Formula & System & Method & Remark & Result \\
\hline
rearranged model of F-containing a-HfO2 with HF adsorbed at an areal density of 6.7 nm⁻² & A = 1.20 nm² per surface cell & r2SCAN+rVV10 & a rebuilt layer, which a real surface needn't reach; one patch of a glass that a learned potential made & number of broken back bonds in the cell 11 \\
a-SiO2 with 4.1 F atoms/nm² & etch step (*O)3SiF + CH3F(g) → (*O)2SiF2 + *OCH3 (CH3F breaking the Si-O back bond), 1.45 nm² slab cell, reaction at the Si with starting bonds of 1.56 Å to F and 1.61, 1.62 and 1.64 Å to O, of which the 1.61 Å one is cleaved & RPBE//r2SCAN+rVV10 & not checked against measurements; one patch of a glass that a learned potential made; one site of one small amorphous model; the surface is metastable, as it has a lower form & adsorption energy before reaction (negative if bound) 0.21 eV; reaction energy (from the separated reactants to the product, at the best site found) -1.08 eV \\
gas-phase abstraction Cu(CH3NC(CH3)NCH3) + O → Cu(CH3NC(CH2)NCH3) + OH & Me-amd: N,N'-dimethylacetamidinate & ωB97M-V//ωB97X-D3(BJ) & this method missed its lab check on activation energies; the saddle lies below the separated products & activation enthalpy at 298 K (from separated reactants, triplet path) -107.7 kJ/mol \\
am-InGaZnO4 with a surface OH concentration of 6.9 per nm² & F atom (in F4Mo; bonded to Mo) of the adsorbed product of the step O-H* + O-MoF5* → (O)2MoF4* + HF (earlier: MoF6 binds at O-H and loses F as HF), coverage 0.86 × 10¹⁴ cm⁻² & HSE06 ΔSCF on r2SCAN+rVV10 geometries & its lab check passed, but had no case like this; one small patch, and a learned potential made the glass; the surface is metastable, as it has a lower form; the product may have lower forms & core-level F 1s binding energy (from the vacuum level of the adsorbate-free surface, calibrated to one measured line) 690.58 eV \\
alpha-aluminum oxide & carbon–vacancy complex (C_Al–V_Al), charge +3, C3 symmetry, local vibrational mode: the highest of 2, 2-fold degenerate & HSE06 at r2SCAN's lattice & its lab check passed, but had no case like this; the ground state's spin is unsure & harmonic wavenumber 1511 cm-1 \\
CH3N(CH2)CHCH/CoSi2(110) with mixed Co/Si termination & - & RPBE//rev-vdW-DF2 & the same calculation in rev-vdW-DF2 missed its lab check & formation energy (against CH4(g), NH3(g) and H2(g)) 5.50 eV \\
amorphous In-Ga-Zn oxide (In:Ga:Zn = 2:1:2) & O atom (bonded to 3 In and 1 Zn; 2.52 Å from the defect) at interstitial H (charge -1; as H on metal; nearest metals In at 1.8 Å, In at 2.2 Å, Ga at 2.7 Å, Zn at 2.8 Å and Ga at 2.9 Å) & r2SCAN & such values missed their lab check; a learned potential made the glass; usually not the lowest form at this charge; the sign means little, as η is near 1 & quadrupole coupling C_Q of ¹⁷O 1.70 MHz; field-gradient asymmetry η 0.90 \\
wurtzite AlN(0001) capacitor with Ru(0001) electrodes under short-circuit boundary conditions & 8 cation planes thick, hcp Ru strained to fit the film, abrupt single-domain model, with 1/3 N removed for each outermost cation at its top interface, polarized away from the top interface & r2SCAN+rVV10 & not checked against measurements & out-of-plane zero-field polarization of the structure in the film's middle (counted from the layered hexagonal structure) 137.3 μC/cm²; electric displacement field in the film's middle 139.1 μC/cm²; out-of-plane strain in the film's middle (relative to the bulk at the same in-plane lattice) 0.2 %; mean out-of-plane polar cation-anion offset in the bulk 0.59 Å \\
formation of MoOCl2 and SiCl4 from MoOCl3 and SiCl3 via gas-phase abstraction & - & PBE0-D3(BJ)//ωB97X-D3(BJ) & the same calculation in ωB97M-V missed its lab check on transition metals' reaction enthalpies & reaction enthalpy at 298 K -120.1 kJ/mol \\
polar orthorhombic Hf0.5Zr0.5O2(111) thin film (space group Pca2_1) with platinum (111) top and bottom electrodes shorted together & 6 cation planes thick, ordered alloy, fcc Pt strained to fit the film, abrupt single-domain model, polarization counted from cubic fluorite, with 1/2 O removed and 1/2 N added for each outermost cation at its top interface, at the top electrode & TASK on r2SCAN+rVV10 geometries & the same calculation in r2SCAN+rVV10 missed its lab check; an electrode reconstructed; includes any change in the interface's bonding & change in the electron barrier on polarization switching (pointing away from the electrode minus toward it) -0.15 eV \\
amorphous In-Ga oxide (In:Ga = 1:5) & O atom (bonded to 2 In and 2 Ga at 1.89 to 2.57 Å), defect-free, quenched sample 7 & HSE06 on r2SCAN geometries & such values missed their lab check; a learned potential made the glass & quadrupole coupling C_Q of ¹⁷O -5.04 MHz \\
ZrS2 monolayer supported on a polar α-In2Se3-like In2Te3 monolayer & switching-induced change, dipole away from ZrS2 to toward ZrS2, 2×2/√3×√3R30° cell, polar layer strained & rev-vdW-DF2 & not checked against measurements; rough, as the gap is nearly or fully closed; sensitive to the choice of valence shells & change in energy -0.63 meV/Å² \\